According to DFT (r2SCAN), Cu₆Zn₅Si (#65) has a mean Cu Bader volume of 12.4 Å³, a mean Zn Bader volume of 12.1 Å³ and a mean Si Bader volume of 13.9 Å³. At the r2SCAN+rVV10 level, Rb₃Sr₂NpSe₆ (#12) shows a mean Rb Bader volume of 29.2 Å³, a mean Sr Bader volume of 19.7 Å³, a mean Np Bader volume of 19.9 Å³ and a mean Se Bader volume of 41.0 Å³.